Simulation summary

C, free-standing 2D crystal, biaxial in-plane strain ε = +2% by revTPSS -> strain-induced change in total energy 25.62 meV per atom, average in-plane stress (tensile positive) 7.577 N/m
zincblende BeS, uniaxially strained by +1.5% along [001] by LDA -> strain-induced change in total energy 1.173 meV per atom, uniaxial stress (+ tensile, − compressive) 1.963 GPa
NbAs2 (C2/m), -0.5% uniaxial strain along [100] by PET-OMat-S+D3(BJ) (machine-learned potential) -> strain-induced change in total energy 0.338 meV per atom, uniaxial stress (+ tensile, − compressive) -1.233 GPa
antifluorite Li2O, +1% equibiaxial strain in (111) by PBE -> strain-induced change in total energy 0.858 meV per atom, average in-plane normal stress (+ tensile, − compressive) 1.622 GPa
Ta3NbO10 (Pmm2), +1% biaxial strain in the (001) plane by PET-MAD-S 1.6 (machine-learned potential) -> strain-induced change in total energy 2.802 meV per atom, average in-plane normal stress (+ tensile, − compressive) 3.580 GPa
ordered GaSe0.75S0.25 (P3m1), +2% equibiaxial strain in (0001) by SevenNet-0+D3(BJ) (machine-learned potential) -> strain-induced change in total energy 5.550 meV per atom, average in-plane normal stress (+ tensile, − compressive) 1.830 GPa
monoclinic NaOH (P21/m), -2% biaxial strain in the (001) plane by PBEsol -> strain-induced change in total energy 3.372 meV per atom, average in-plane normal stress (+ tensile, − compressive) -2.424 GPa
In4PSb3 (Pmm2), +3.6% uniaxial strain along [001], other dimensions held by PBEsol -> strain-induced change in total energy 8.362 meV per atom, uniaxial stress (+ tensile, − compressive) 2.287 GPa
delta-WN (P-6m2), +2.4% uniaxial strain along [1-100] by PBEsol (remark: doubtful) -> strain-induced change in total energy 9.684 meV per atom
ordered Mg0.5Zn0.5O (R-3m), uniaxially strained by -1% along [0001] by rigid-ion Morse (force field) -> strain-induced change in total energy 0.817 meV per atom, uniaxial stress (+ tensile, − compressive) -2.803 GPa
Ba2ZnS3 (Pnma), -0.5% equibiaxial strain in (001) by PET-OMat-S (machine-learned potential) -> strain-induced change in total energy 0.331 meV per atom, average in-plane normal stress (+ tensile, − compressive) -0.389 GPa
vacancy-ordered double perovskite Cs2TeCl6, -1% equibiaxial strain in (001) by PBEsol -> strain-induced change in total energy 0.382 meV per atom, average in-plane normal stress (+ tensile, − compressive) -0.199 GPa